| Crystal | Space group | Case | Theory | Remark | Result |
|---|---|---|---|---|---|
| clean Ru(0001) | - | reaction [C6H17N2Si]* + Ru(PhEt)(Et-chd) → [C6H17N2Si]Ru(PhEt)* + Et-chd (Ru(PhEt)(Et-chd) = (1-ethyl-1,4-cyclohexadiene)(ethylbenzene)ruthenium) at a full inhibitor layer of bis(dimethylamino)dimethylsilane (bound by SiMe2(NMe2)2 → SiC6H17N2* + ½ H2; 1.9 per nm²), 1.57 nm² cell, gas at 10 Pa | transition-state theory on r2SCAN+rVV10 | not checked against measurements; the separated products may be too high; with estimated vibrations | −k_B d ln k_des/d(1/T) of the gaseous product at 250 °C 0.83 eV; lg(A/s⁻¹), desorption of the gaseous product, T = 250 °C 13.4; decadic logarithm of the rate constant for release of the gaseous product from the surface in s⁻¹ at 250 °C 5.4 |
| Si(100)-(2×1):H (one H on each dimer atom) after adsorbing 5.1 HF per nm² | - | 1.18 nm² cell | r2SCAN+rVV10 | a rebuilt layer, which a real surface needn't reach | mean atoms-in-molecules (AIM) charge by Bader partitioning for added H with Si coordination number 1 -0.66 e; mean length of the H-Si bonds formed by added H with Si coordination number 1 1.485 Å |
| YAG (Y3Al5O12) | Ia-3d | Mo on Y's site, with the pure elements as reservoirs | HSE06 | a hybrid suits this metal reservoir poorly; not checked against measurements | E_f(q = -1, E_F = E_VBM) 12.36 eV |
| adlayer of Cp on Ni/Si-terminated NiSi(010) (axes b < a < c) | - | 1.16 nm² cell | rev-vdW-DF2 | not checked against measurements | integral formation energy per adsorbate at 0.9 nm⁻², CH₄(g)/H₂(g) references 4.19 eV; integral formation energy per adsorbate at 1.7 nm⁻², CH₄(g)/H₂(g) references 4.36 eV; integral formation energy per adsorbate at 2.6 nm⁻², CH₄(g)/H₂(g) references 4.50 eV; integral formation energy per adsorbate at 3.5 nm⁻², CH₄(g)/H₂(g) references 4.73 eV |
| Si₃N₄(0001) (β phase, NH₂: 6.0 nm⁻², NH: 6.0 nm⁻²) | - | Br atom (bonded to Ti; accepting 2 H bonds from N; one of 4 alike) of intact adsorbed TiBr4, coverage 0.67 per nm² | r2SCAN on r2SCAN+rVV10 geometries | - | net Bader charge of the bromine atom in the ground state -0.53 e; max–min spread in initial-state Br 3d5/2 chemical shifts among like atoms 0.42 eV |
| Ti₂Ag | #139 | r2SCAN structure | r2SCAN with spin–orbit coupling | - | average Fermi velocity 4.67 ×10⁵ m/s |
| InGaZnO₄ (amorphous, bare surface) | - | surface Zn atom (bonded to 3 O, and to I of the adsorbate; 0.9 Å below the adsorbate-free surface's top heavy atom; one of 3 alike) beside reacted SiH2I2 (split into H2ISi (on O) and I (on Zn)), coverage 0.86 per nm² | r2SCAN ΔSCF on r2SCAN+rVV10 geometries | its lab check passed, but had no case like this; one small patch, and a learned potential made the glass; other products may be lower | Zn 2p3/2 core-level shift with respect to the substrate line 0.81 eV; Zn 2p3/2 initial-state shift vs. the substrate line 0.78 eV; final-state component of the Zn 2p3/2 CLS (referenced to the substrate line) 0.03 eV |
| wet-etch step in which H₃PO₄ in water breaks the Si-O bond of the SiO₂ cluster model Si(OH)₃-OSi(OH)₃ | - | 3 further explicit waters, etchant at 1 mol/L, associative path | ωB97M-V/C-PCM//B3LYP-D4 | this method missed its lab check | Gibbs free energy of association of the separated reactants into the reactant complex at 25 °C 16.3 kJ/mol; relative Gibbs energy of intermediate 1 (adduct, 25 °C, separated reactants = 0) 59.2 kJ/mol; ΔG of the second intermediate vs. separated reactants (adduct, 25 °C) 69.2 kJ/mol; relative free energy of the product complex (PC) at 25 °C, with the sum of the isolated reactants set to zero 16.8 kJ/mol |
| β-Ga₂O₃ | #12 | vacant Ga site, charge +2, spin 3/2, on the Ga site with 4 O at a mean 1.84 Å, about C1 symmetry, nucleus: O with 3 Ga at 1.87 to 2.01 Å, 4.83 Å from the atom with the most spin, mean of 2 alike | DD-PBE0 on HSE06 geometries | a lower, rearranged state exists; the state is in doubt; the ground state is unsure | isotropic part of the ¹⁷O hyperfine tensor -15.9 MHz; axial component of the ¹⁷O hyperfine tensor, (A∥ − A_iso)/2 -26.9 MHz; nuclear quadrupole coupling constant of ¹⁷O -5.86 MHz; site spin magnetisation (Voronoi-cell integration) 0.495 electrons |
| amorphous oxide with a metal composition of In:Ga:Zn = 1:3:2 | - | O atom (bonded to 1 In and 2 Ga; 2.35 Å from the defect) at interstitial H (charge +1; as a hydroxyl; nearest metals Ga at 2.3 Å, Zn at 2.7 Å, In at 2.7 Å, Ga at 2.9 Å and In at 2.9 Å) | HSE06 on r2SCAN geometries | such values missed their lab check; a learned potential made the glass | C_Q(¹⁷O) 5.19 MHz |
| clean TiN(100) vs. a-SiO₂ with 4.1 OH/nm² | - | initial uptake of HfCl4 after the inhibitor butanal (100 Pa; a layer with a one-molecule gap in each cell wherever it stays), precursor at 10 Pa | transition-state theory on optB88-vdW//r2SCAN+rVV10 (no better than guessing on published processes) | r2SCAN+rVV10 missed its lab check on sticking probabilities; first steps on ideal surfaces, not a film's selectivity; one patch of a glass that a learned potential made; the slab has a lower form; this approach missed its lab check on selectivity; uptake on TiN(100) is rough | orders of magnitude in uptake-rate ratio, TiN(100) over SiO₂, at 150 °C -0.5; orders of magnitude in uptake-rate ratio, TiN(100) over SiO₂, at 250 °C -1.8; orders of magnitude in uptake-rate ratio, TiN(100) over SiO₂, at 350 °C -2.6 |
| Au adatom on free-standing single-layer hexagonal BN with a four-atom vacancy (one N plus its three nearest neighbours) and 6 O-substituted rim atoms | - | - | r2SCAN+rVV10 | this method missed its lab check | saddle-point energy for passing through, measured from the free-atom limit 0.62 eV; energy of the penetration transition state referenced to bulk Au 4.43 eV; transition-state energy of through-layer migration, adatom on the pristine layer as reference 1.16 eV |